DFT results

Zn3CuO4 in P-43m was studied in PBEsol+SOC (remark: doubtful: the average over energy may be far from the value at the Fermi level itself, and can even change the other way), where its DOS near E_F (about ±0.2 eV) equals 0.609 states/eV per atom.